Simulation summary

| Compound | Case | Functional | Remark | log10 of the reactive sticking coefficient at 300 °C, neglecting site blocking by the layer |
|---|---|---|---|---|
| reaction Ru(cod)(CO)3* → Ru(cyclo[CCH2CH2CHCHCH2CH2CH])(CO)3* + H* on Ru(0001) precovered with 7.5 O per nm² | 1.59 nm² cell, cod: 1,5-cyclooctadiene | harmonic transition-state theory on r2SCAN+rVV10//rev-vdW-DF2 | the same calculation in rev-vdW-DF2 missed its lab check on clean surfaces' barriers; may be too fast, as any rise to the separated fragments isn't counted | 0.0 |
| reaction Rh(EtCp)(cod)* → Rh(EtCp)* + cod* on Rh(111) precovered with 10.2 H per nm² | 1.57 nm² cell, cod: 1,5-cyclooctadiene | harmonic transition-state theory on rev-vdW-DF2 | this method missed its lab check on clean surfaces' barriers; any barrier to entering the layer is left out; DFT didn't follow the whole path; may be too fast, as any rise to the separated fragments isn't counted | -4.3 |
| the reaction CH3CH2OH* → CH3CH2O* + H* on Mo(110) precovered with 3.6 PF3 per nm² | 1.12 nm² cell | harmonic transition-state theory on optB88-vdW//rev-vdW-DF2 | the same calculation in rev-vdW-DF2 missed its lab check on clean surfaces' barriers; any barrier to entering the layer is left out | 0.0 |